| crystal | system | theory | remark | ΔG⦵ at 25 °C [kJ/mol] |
|---|---|---|---|---|
| aqueous conversion of [TiCl(OH)(H2O)4]⁺ (octahedral, doublet) to [TiCl(OH)(H2O)3]⁺ (trigonal bipyramidal, doublet) | water in the balanced reaction taken as liquid | ωB97M-V/SMD//B3LYP-D4 with no outer waters | not checked against measurements | 21.3 |
| aqueous conversion of [Hf(C4H4O5)(H2O)5]²⁺ (dodecahedral, singlet, ligand bound by 1 alcohol O and 2 carboxyl O, protonated at carboxyl O) to [Hf(C4H4O5)(H2O)6]²⁺ (dodecahedral, singlet, ligand bound by 1 alcohol O and 1 carboxyl O, protonated at carboxyl O) | balanced by liquid water; ligand, in any protonation state: L-malate | r²SCAN-D4/SMD//B3LYP-D4 with no outer waters | not checked against measurements | 1.7 |
| aqueous conversion of [FeCl2(OH)(H2O)2]⁻ (trigonal bipyramidal, quintet) to [FeCl2(OH)]⁻ (trigonal planar, quintet) | water in the balanced reaction taken as liquid | ωB97M-V/SMD//B3LYP-D4 with no outer waters | not checked against measurements | 6.1 |
| aqueous conversion of [Sn(HPO4)(OH)3(H2O)2]⁻ (octahedral, singlet, ligand bound by 1 phosphoryl O, protonated at phosphoryl O) to [Sn(H2PO4)(OH)4]⁻ (trigonal bipyramidal, singlet, ligand bound by 1 phosphoryl O, protonated at phosphoryl O ×2) | balanced by liquid water; ligand, in any protonation state: phosphate | ωB97M-V/SMD//B3LYP-D4 with no outer waters | not checked against measurements | 4.6 |
| aqueous conversion of [AsO2(C3H2O4)(OH)]²⁻ (tetrahedral, singlet, ligand bound by 1 carboxyl O) to [As(C3H2O4)(OH)5]²⁻ (octahedral, singlet, ligand bound by 1 carboxyl O) | balanced by liquid water; ligand, in any protonation state: malonate | r²SCAN-D4/SMD//B3LYP-D4 with no outer waters | not checked against measurements | 8.6 |
| aqueous conversion of [Ru(HO2)3(H2O)3]⁺ (distorted octahedral, singlet, ligand bound by 3 O, protonated at O ×3) to [Ru(HO2)3(H2O)3]⁺ (octahedral, triplet, ligand bound by 3 O, protonated at O ×3) | ligand, in any protonation state: peroxide | PBE0-D3(BJ)/SMD//B3LYP-D4 with no outer waters | not checked against measurements; a structure keeps a stray imaginary mode | 12.9 |
| aqueous conversion of [Cu(C2H3O2)3(H2O)2]⁻ (square pyramidal, doublet, ligand bound by 3 carboxyl O) to [Cu(C2H3O2)3]⁻ (square planar, doublet, ligand bound by 4 carboxyl O) | balanced by liquid water; ligand, in any protonation state: acetate | ωB97M-V/SMD//B3LYP-D4 with no outer waters | not checked against measurements | -5.5 |
| aqueous conversion of [Co(C4H5NO4)(H2O)3] (octahedral, quartet, ligand bound by 1 amine N and 2 carboxyl O) to [Co(C4H5NO4)(H2O)4] (octahedral, quartet, ligand bound by 1 amine N and 1 carboxyl O) | balanced by liquid water; ligand, in any protonation state: L-aspartate | LC-ωPBE-D3(BJ)/SMD//B3LYP-D4 with no outer waters | not checked against measurements | 22.3 |
| aqueous conversion of [Y(C2H6O7P2)(H2O)7]⁺ (capped square antiprismatic, singlet, ligand bound by 2 phosphoryl O, protonated at alcohol O and phosphoryl O ×2) to [Y(C2H6O7P2)(H2O)5]⁺ (capped trigonal prismatic, singlet, ligand bound by 2 phosphoryl O, protonated at alcohol O and phosphoryl O ×2) | balanced by liquid water; ligand, in any protonation state: 1-hydroxyethane-1,1-diphosphonate | LC-ωPBE-D3(BJ)/SMD//B3LYP-D4 with no outer waters | not checked against measurements | -21.8 |
| the aqueous conversion of [Co(NO3)(OH)(H2O)4]⁺ (octahedral, singlet, ligand bound by 1 O) to [Co(NO3)(OH)(H2O)3]⁺ (octahedral, quintet, ligand bound by 2 O) | balanced by liquid water; ligand, in any protonation state: nitrate | PBE0-D3(BJ)/SMD//B3LYP-D4 with no outer waters | not checked against measurements; a closed shell was kept, though an open one is lower | -36.9 |
| aqueous conversion of [In(C4H4O6)(OH)(H2O)4] (octahedral, singlet, ligand bound by 1 carboxyl O, protonated at alcohol O ×2) to [In(C4H4O6)(OH)(H2O)5] (pentagonal bipyramidal, singlet, ligand bound by 1 carboxyl O, protonated at alcohol O ×2) | balanced by liquid water; ligand, in any protonation state: L-tartrate | ωB97M-V/SMD//B3LYP-D4 with 12 explicit outer waters and a learned potential's vibrations | not checked against measurements; unsure by about 10 kJ/mol | 29.0 |
| aqueous conversion of [Cr(SO4)(OH)(H2O)4] (octahedral, quartet, ligand bound by 1 sulfuryl O) to [Cr(SO4)(OH)(H2O)3] (octahedral, quartet, ligand bound by 2 sulfuryl O) | balanced by liquid water; ligand, in any protonation state: sulfate | LC-ωPBE-D3(BJ)/SMD//B3LYP-D4 with no outer waters | not checked against measurements | 13.6 |